DFT results

[r2SCAN+rVV10] MnNi2Rb2Se4 (Fmmm, no. 69): largest atomic moment = 3.58 μB, magnetisation = 0.00 T, lead of parallel spins over the best other order = -9 meV per magnetic atom
[DFT (r2SCAN)] Pd2CoNb (I4/mmm, no. 139): density = 10.40 g/cm³, energy above competing phases = 95 meV/atom, cohesive energy = 5.07 eV/atom, states at Fermi level = 0.45 per eV per atom
[DFT (r2SCAN)] NaFe2Al3O9 (P-3): volume = 9.6 Å³ per atom
[r2SCAN0] Li2CaBeF6 (F222): net moment = 0.00 μB per atom
[DFT (r2SCAN)] Co9Fe7 (Pm-3m, no. 221): net moment = 2.35 μB per atom
[DFT (r2SCAN)] K2VO6As (Pmc21, no. 26): energy of formation = -2.11 eV per atom
[hybrid DFT (HSE06)] aurous chloride (I41/amd, no. 141): calculated least direct gap = 2.32 eV
[DFT (r2SCAN)] ordered SrHf0.5Ti0.5O3 (Pc, no. 7): energy of formation = -3.54 eV per atom
[HSEsol] Al7Se10 (R32): energy of formation = -0.97 eV per atom
[r2SCAN+rVV10] VCr2S4 (C2/m, no. 12): volume = 16.5 Å³ per atom
[r2SCAN+U] FeCoCa2O6 (R-3, no. 148): energy of formation = -2.04 eV per atom
[DFT (r2SCAN)] CuCa3O2F4 (P4/mmm, no. 123): energy of formation = -3.35 eV per atom
[r2SCAN+rVV10] Ta3K3Si2O13 (P-62m, no. 189): bulk modulus = 115 GPa
[HSEsol] thallium bismuth ditelluride (R-3m, no. 166): net moment = 0.00 μB per atom
[r2SCAN+U] Mn4ZnO5 (P3m1, no. 156): net moment = 0.00 μB per atom
[DFT (r2SCAN)] Ni4ZrP2 (P42/mnm, no. 136): density = 7.64 g/cm³, energy above competing phases = -20 meV/atom, cohesive energy = 5.29 eV/atom, states at Fermi level = 0.82 per eV per atom
[DFT-PBE] Os5Ta2Ti (P4/mmm, no. 123): net moment = 0.00 μB per atom
[r2SCAN+U fit to orders] Ruddlesden-Popper MnSr2O4: magnon bandwidth by the fit to orders = 33 meV, Curie-Weiss temperature by the fit to orders = -259 K, magnon speed by the fit to orders = 12.9 km/s, mean-field Néel temperature by the fit to orders = 197 K
[HSE06+D3] P2Se2S (Cmc21, no. 36): calculated least direct gap = 2.09 eV, density = 3.43 g/cm³, energy above competing phases = 63 meV/atom
[DFT-PBE] CsGdCdTe3 (Cmcm): largest atomic moment = 6.90 μB, magnetisation = 0.00 T, lead of parallel spins over the best other order = -4 meV per magnetic atom
[r2SCAN+rVV10] PtLi2S3 (C2/m, no. 12): density = 5.20 g/cm³, energy above competing phases = 44 meV/atom, cohesive energy = 4.03 eV/atom
[DFT (r2SCAN)] AlNiMg2 (C2/m, no. 12): density = 3.28 g/cm³, cohesive energy = 3.12 eV/atom, states at Fermi level = 0.33 per eV per atom
[hybrid DFT (HSE06)] CsAsF6 (F-43m): calculated least direct gap = 8.48 eV
[DFT (r2SCAN)] IrSi3As3 (Cm, no. 8): volume = 18.5 Å³ per atom